{"formula": "Cu2Al3", "sg": "P-3m1", "case": "free-standing 0.47 nm diameter [2-1-10] nanowire, 5 atoms per repeat, as Al3Cu2", "xc": "r²SCAN", "remark": "magnetic here, unlike the bulk, perhaps spuriously; another spin state competes", "largest atomic moment, m_max [μ_B]": 0.02, "minimum local magnetic moment (negative if antiparallel to the largest) [μ_B]": 0.00, "Σμ_i over all atoms in the 5-atom cell [μ_B]": 0.05}
{"formula": "vanadium disilicide (VSi2)", "sg": "P6222", "case": "free-standing [2-1-10] nanowire (d = 0.97 nm), 27-atom V9Si18 repeat unit", "xc": "RPBE on rescaled r2SCAN geometries", "remark": "partly reconstructed from the ideal cut", "largest atomic moment, m_max [μ_B]": 1.31, "minimum local magnetic moment (negative if antiparallel to the largest) [μ_B]": -0.07, "Σμ_i over all atoms in the 27-atom cell [μ_B]": 3.28}